Simulation summary

(101) surface of α-cristobalite SiO₂ with 4.9 Q³ silanols per nm², reaction O-H* + SiH2(NHtBu)2 → O-SiH(NHtBu)2* + H2 (first ligand exchange), simulation box cross-sectional area: 1.63 nm2; transition-state theory on rev-vdW-DF2//r²SCAN+rVV10 (remark: r2SCAN+rVV10 missed its lab check on barriers); log10 of the rate constant (s⁻¹) for reaction from the adsorbed state at 100 °C -6.1; log10 of the rate constant (s⁻¹) for reaction from the adsorbed state at 200 °C -2.1; log10 of the rate constant (s⁻¹) for reaction from the adsorbed state at 300 °C 0.5; log10 of the rate constant (s⁻¹) for reaction from the adsorbed state at 400 °C 2.3